Ta₂Pd₄AgHg₂ (space group C2/m) by r2SCAN (remark: doubtful: it includes the strain energy of another functional's geometry) → energy of mixing from Ta2Pd4Hg3 and Ta2Pd4Ag3 in the C2/m structure 3.235 meV/atom